Calculated properties

compound & space group & case & functional & remark & result \\
\hline
monoclinic HfO2 & - & calcium–copper defect pair (Ca_Hf–Cu_i), lowest-energy configuration for each charge state & HSE06 & the supercell may bias an open shell's anisotropy; not checked against measurements & thermodynamic transition level ε(0/-1) relative to the valence band maximum at a hydrostatic volumetric strain of -1.5% 3.100 eV; thermodynamic transition level ε(0/-1) relative to the valence band maximum at a hydrostatic volumetric strain of +1.5% 3.043 eV; thermodynamic transition level ε(0/-1) relative to the valence band maximum under -2% biaxial strain in the (001) plane 3.109 eV; thermodynamic transition level ε(0/-1) relative to the valence band maximum under +2% biaxial strain in the (001) plane 3.007 eV; ε(0/-1) − E_VBM under [100] uniaxial stress at -1% strain 3.059 eV; ε(0/-1) − E_VBM under [100] uniaxial stress at +1% strain 3.078 eV \\
an O dangling bond (backed by two Al) near the interface of amorphous Al2O3 on monolayer MoS2 & - & 1.7 Å into the amorphous Al2O3 from interface 1, total charge 0, reaction: O-H + H′2 → O-H′ + HH′ & HSE06+D3(BJ) + transition-state theory with a kT/h prefactor & one path at one site in one model; an end point may not be fully relaxed; the path dips below its start; not checked against measurements & log10(kf/s⁻¹) with zero-point energy correction at 125 °C 1.5; log10(kf/s⁻¹) with zero-point energy correction at 400 °C 6.4 \\
bare Mo(110) surface & - & one impact of a neutral 75 eV Ar atom, incidence along the surface normal, lateral distance 0.87 Å to an Mo at the top and 0.84 Å to an Mo 2.1 Å below the top, slab temperature 0 K, at peak projectile force & RPBE on r2SCAN geometries & not checked against measurements; one trajectory, not a mean & potential energy U, with U = 0 for the slab at rest and the projectile infinitely far away 34.36 eV \\
rutile TiO2 & - & gallium–vacancy defect pair (Ga_Ti–V_O), charge 0, spin 1/2, about C1 symmetry, nucleus: Ti with 6 O at 1.84 to 2.06 Å, 2.82 Å from the atom with the most spin & HSE06 & not checked against measurements; the defect's images may have set the spin's place & e²qQ/h of ⁴⁷Ti 20.1 MHz; asymmetry parameter of the electric-field-gradient (EFG) tensor 0.33 \\
reactant complex of the gas-phase reaction MoO2(acac)2 + SiH(NH2)3 → MoH(O)(OSi(NH2)3)(acac)2 & - & singlet; second reactant: a molecular model of a hydride on nitride; surface modeled: silicon nitride; acac: acetylacetonate & ωB97X-D3(BJ) & - & entropy minus the summed entropies of the isolated reactants, all at 1 bar and 298 K -178.9 J/(mol K); Hirshfeld fragment charge (first reactant) 0.06 e \\
h-BN & - & carbon–silicon defect pair (C_B–Si_B), defect charge 0, lattice constants taken from experiment & r2SCAN & such values missed their lab check & ΔEB(N 1s) w.r.t. perfect bulk (initial-state approx., 1 atom, 0.8 Å from defect center) 0.93 eV; ΔEB(N 1s) w.r.t. perfect bulk (initial-state approx., 1 atom, 1.9 Å from defect center) 1.60 eV; ΔEB(N 1s) w.r.t. perfect bulk (initial-state approx., 1 atom, 2.0 Å from defect center) -0.81 eV; ΔEB(N 1s) w.r.t. perfect bulk (initial-state approx., 1 atom, 2.6 Å from defect center) 1.65 eV; ΔEB(N 1s) w.r.t. perfect bulk (initial-state approx., 1 atom, 2.7 Å from defect center) -0.91 eV; ΔEB(N 1s) w.r.t. perfect bulk (initial-state approx., 1 atom, 4.0 Å from defect center) 0.37 eV \\
gaseous Mn(SiH3)Cp & - & - & ωB97M-V//ωB97X-D3(BJ) & - & 2S+1 (ground state) 6 \\
monoclinic ZrO2 & - & strontium–tantalum defect pair (Sr_Zr–Ta_Zr), lowest-energy configuration for each charge state & r2SCAN & one charge would lose its carrier to a band; not checked against measurements & charge-state transition level (-/2-) referenced to the VBM 4.18 eV; dε(-1/-2)/dP, referenced to the VBM 16 meV/GPa; ∂(E_CBM − ε(-1/-2))/∂P -16 meV/GPa \\
initial complex formed between Rh(CH2CHCH2)(CO) and SiHCl3 in the gas phase before the oxidative-addition step that yields RhH(CH2CHCH2)(SiCl3)(CO) & - & spin-zero state & ωB97M-V//ωB97X-D3(BJ) & not checked against measurements & relative enthalpy at 298 K (vs. separated reactants) -104.6 kJ/mol \\
wurtzite GaN & - & gallium-site osmium (Os_Ga), charge 0, spin 1/2, about Cs symmetry, nucleus: Ga with 4 N at 1.93 to 1.95 Å, 3.13 Å from the atom with the most spin, mean of 2 alike & DD-PBE0 on HSE06 geometries & - & integrated spin magnetization in the atom's Voronoi volume 0.012 electrons \\
the reaction cyclo[C(CH2CH3)(O)CHCCHCH]* + O* → cyclo[C(CH2CH3)(O)CHCCCH]* + OH* on Ir(100) & - & - & rev-vdW-DF2 & not checked against measurements & ΔE of reaction with adsorbates at infinite separation -0.11 eV \\
amorphous InGaO_x (In/Ga = 1/1) & - & O atom (bonded to 3 Ga; 2.74 Å from the defect) at interstitial H (charge -1; as H on metal; nearest metals Ga at 1.5 Å, Ga at 2.6 Å, Ga at 2.9 Å, In at 2.9 Å and Ga at 3.0 Å) & r2SCAN & not checked against measurements; a learned potential made the glass; usually not the lowest form at this charge; includes a lasting rearrangement of the glass; without the cell's charged background, about 0.2 eV higher per unit of positive charge; with the core hole its sign may differ & initial-state O 1s core-level binding energy shift relative to the O average in the defect-free film -0.24 eV; initial-state O 1s core-level shift (CLS) from the same atom's binding energy in the pristine structure -0.26 eV \\
splitting of CH2C(C)CH2* into CH2CC* and CH2* on the NiAl(100) surface with aluminum as the outermost layer & - & - & rev-vdW-DF2 & - & C–C distance at the transition state (breaking bond) 2.18 angstrom; TS imaginary mode frequency with a frozen slab (absolute value) 362 1/cm; net atomic Bader charges summed over the adsorbate in the transition state -3.06 e; ΔZPE‡ (forward) -0.12 eV \\
amorphous phase of In-Ga-Zn-O with 2:3:1 cation stoichiometry & - & O atom (neighbours Ga at 1.94 Å (which has 5 O), Zn at 1.99 Å (4 O), In at 2.15 Å (6 O)), pristine, quenched model 5, 1 eV broadening, energies calibrated against the measured ZnO peak & r2SCAN with half a core hole & such values missed their lab check; a learned potential made the glass & O K-edge absorption threshold (taken at a cross-section of 0.25 Mb) 531.27 eV; centroid energy of the O K-edge absorption spectrum between 528 and 548 eV 538.87 eV; 1st peak energy in O K-XANES (of 5 peaks) 534.1 eV; energy of the 2nd of 5 peaks in the O K-edge XANES 538.2 eV; hν at O K-edge XAS peak 3 of 5 540.1 eV; photon energy of the 4th of 5 absorption maxima at the oxygen K edge 541.8 eV \\
CF2 on fluorinated bixbyite Y2O3(111) (9.3 F/nm²) & - & adsorbed as the whole molecule, 0.52 per square nanometre & r2SCAN+rVV10 & one of several forms of this termination; at best metastable, as a reacted form is lower in r2SCAN+rVV10 & shortest bond length between an F atom of the adsorbate and an Y atom of the surface 2.48 angstrom; shortest bond length between an C atom of the adsorbate and an Y atom of the surface 2.44 angstrom; shortest bond length between an C atom of the adsorbate and an O atom of the surface 1.38 angstrom; largest-magnitude change in C-F bond length on adsorption (signed) 0.204 angstrom \\
Y–O bond cleavage in Y(OH)F(H2O)-OY(OH)2(H2O) (a cluster model of Y2O3) by F⁻ in aqueous solution & - & 3 additional explicit H₂O, etchant at 1 mol L⁻¹, path starting with binding of the new group at the metal center & LC-ωPBE-D3(BJ)/SMD//B3LYP-D4 & this method missed its lab check; in ωB97M-V/SMD it lies below a neighboring minimum, so is no barrier from that side; includes the metal's uptake of water; the metal may hold too few waters; forms with a further bridge, which can be much lower, were left out & ΔG(separated reactants → TS2) for Y–O bond cleavage with transfer of hydrogen at 25 °C -45.4 kJ/mol \\
amorphous GaZnO_x (Ga/Zn = 1/5) & - & O atom (bonded to 1 Ga and 3 Zn at 1.84 to 2.05 Å), pristine, quenched model 3 & HSE06 on r2SCAN geometries & such values missed their lab check; a learned potential made the glass & ¹⁷O C_Q -3.29 MHz \\
surface step MoO(OH)Cl2* + H* ⟶ MoOCl2* + H2O* on Mo5Si3(110) terminated by Si & - & - & optB88-vdW//rev-vdW-DF2 & the same calculation in rev-vdW-DF2 missed its lab check; a bond is so stretched that an adsorbate may be little more than its pieces; close to its periodic image, so may depend on the cell's size; the barrier may be far too high, as the path may not begin at the reactant's lowest pose; only an estimate, as no saddle converged & activation energy relative to the separately adsorbed reactants 1.97 eV \\
transition state of the gas-phase oxidative addition Rh(Me-amd)(CO) + CH4 → RhH(Me-amd)(CH3)(CO) & - & singlet path; Me-amd: N,N'-dimethylacetamidinate & ωB97X-D3(BJ) & - & absolute value of the imaginary frequency 602 1/cm; Hirshfeld fragment charge (first reactant) 0.08 e \\
alpha-Al2O3 & R-3c & vacancy of O next to a vacancy of O, net spin 1 μB at charge +3 and 0 μB at charge +2 & DD-r2SCAN & one charge is never the lowest (negative U); a lower electronic state was found; the pair isn't bound at some charges; such values missed their lab check & vertical PL energy, conduction band electron captured by the defect at q = +3 4.83 eV; vertical defect-to-conduction-band transition energy, initial charge +2 7.71 eV; vertical PL energy, valence band hole captured by the defect at q = +2 2.44 eV; vertical optical transition energy for hole ionization at q = +3 5.32 eV \\
the reaction CHC(O)CHCO* → CC(O)CHCO* + H* on Rh(100) & - & - & rev-vdW-DF2 & - & d(C–H) at the transition state for the bond being cleaved 1.46 angstrom; TS imaginary mode frequency with a frozen slab (absolute value) 535 1/cm; net atomic Bader charges summed over the adsorbate in the transition state -0.96 e; ΔZPE‡ (forward) -0.14 eV \\
OH-covered bixbyite In2O3(111), bridging OH site density 3.4 per nm² & - & reaction O-H* + SnBr4 → O-SnBr3* + HBr (first ligand exchange), 1.78 nm² simulation cell & rev-vdW-DF2//r2SCAN+rVV10 & r2SCAN+rVV10 missed its lab check on barriers; a lower path may exist; the saddle may be that of another motion & energy barrier measured from an intermediate 1.66 eV; ETS relative to separated reactants -0.19 eV; backward barrier from an intermediate 0.82 eV; Ea,overall incl. desorption (largest energy increase from any state to a later one) 2.04 eV \\
Al(CH3)3* → Al(CH3)2* + CH3* step on a mixed Al/Ir-terminated IrAl(110) slab carrying 7.8 co-adsorbed Cl per nm² & - & periodic surface cell of 1.02 square nanometres & RPBE//rev-vdW-DF2 & the layer rearranges into a higher form than its reference, and a lower one may exist; it may split as it lands; only an estimate, as no saddle converged; the reactant is unbound in this method, so this means little & activation energy from the adsorbed reactant 0.24 eV \\
amorphous phase of In-Ga-Zn-O with 3:1:1 cation stoichiometry & - & In atom (bonded to 6 O; to 5 O without the defect; 3.44 Å from the defect) at interstitial H (charge -1; as a hydroxyl; nearest metals In at 2.6 Å, Zn at 2.8 Å, In at 2.8 Å, In at 2.9 Å and In at 3.0 Å) & r2SCAN & not checked against measurements; a learned potential made the glass; it may ionize in a larger cell; metals trap two of the electrons, and in HSE06 such forms are almost never as stable as charge +1; includes a lasting rearrangement of the glass; without the cell's charged background, about 0.2 eV higher per unit of positive charge; with the core hole its sign may differ & initial-state In 1s core-level binding energy shift relative to the In average in the defect-free film -0.74 eV; initial-state In 1s core-level shift (CLS) from the same atom's binding energy in the pristine structure -0.31 eV \\
post-reaction complex for the gas-phase ligand metathesis Ta(CH3)2F3 + Al(CH3)3 → Ta(CH3)3F2 + Al(CH3)2F & - & spin-zero state & r2SCAN-D4//ωB97X-D3(BJ) & not checked against measurements & relative enthalpy at 298 K (vs. separated reactants) -114.6 kJ/mol \\
amorphous phase of In-Ga-Zn-O with 10:1:1 cation stoichiometry & - & O atom (neighbours In at 2.01 Å (which has 5 O), In at 2.08 Å (6 O); 3.85 Å from the defect) at an O vacancy (charge +2; the missing O was bonded to 2 In and 1 Ga; nearest metals Ga at 1.3 Å, In at 2.4 Å, In at 2.5 Å, Zn at 2.9 Å and In at 3.3 Å) & r2SCAN with half a core hole & such values missed their lab check; a learned potential made the glass; includes a lasting rearrangement of the glass & oxygen K-edge absorption threshold shift ΔE relative to the same atom in the absence of the defect -0.99 eV; shift in the center of gravity of the O K-edge absorption relative to the same atom without the defect -0.34 eV \\
interface-adjacent O interstitial in the Al2SiO5/GaN(0001) heterostructure & - & GaN(000-1) N-face/amorphous Al2SiO5, interface 2, 1.3 Å into the Al2SiO5, bonds to 2 Al + 1 Si (q = +2), to 3 Al (q = -2) & TASK & one site in one model; shallow levels aren't counted; includes a wider rearrangement of the stack; the defect moves or rebonds away from this site; its depth differs with its charge & thermodynamically stable charge state for EF at the GaN valence band maximum 0.00 e; equilibrium charge state with EF at the conduction band edge of GaN -2 e \\
amorphous phase of In-Ga-Zn-O with 1:3:6 cation stoichiometry & - & Zn atom (neighbours O at 1.88, 1.90 and 1.93 Å; nearest metal Zn at 2.84 Å; 2.27 Å from the defect) at an O vacancy (charge +2; the missing O was bonded to 1 Ga and 2 Zn; nearest metals Zn at 2.3 Å, Zn at 2.4 Å, Zn at 2.9 Å, Ga at 3.0 Å and Ga at 3.1 Å) & HSE06 on r2SCAN geometries & such values missed their lab check; a learned potential made the glass; includes a lasting rearrangement of the glass & electric quadrupole interaction constant C_Q(⁶⁷Zn) 47.9 MHz; EFG tensor asymmetry 0.40 \\
amorphous In-Ga-Zn oxide (In:Ga:Zn = 3:2:1) & - & O atom (bonded to 1 In and 3 Ga at 1.90 to 2.22 Å), defect-free, quenched sample 4 & r2SCAN & such values missed their lab check; a learned potential made the glass & ¹⁷O C_Q 3.89 MHz; EFG tensor asymmetry 0.39 \\
C2H6 on clean Pd(111) & - & adsorbed as the whole molecule, 0.95 per square nanometre & r2SCAN+rVV10 & - & net atoms-in-molecules (Bader) charge on the adsorbate 0.01 e; ΔΦ -0.35 eV \\
freestanding (101)-oriented Hf0.5Zr0.5O2 thin film 12 cation layers thick, cut from the ferroelectric orthorhombic Pca2_1 phase & - & spontaneous polarization along c, Hf and Zr on alternating atomic planes, 1 × 2 lateral cell, positive face gains and negative face loses 1 O²⁻ per 74 Å² & r2SCAN+rVV10 & not checked against measurements; the k-mesh can miss a band edge & electron affinity of the positive polar surface 2.78 eV \\
gaseous TeCl(NHtBu) & - & name: (tert-butylamido)chlorotellurium & B2GP-PLYP-D3(BJ)//ωB97X-D3(BJ) & not checked against measurements; the ion is at best metastable & first adiabatic ionization energy 7.75 eV \\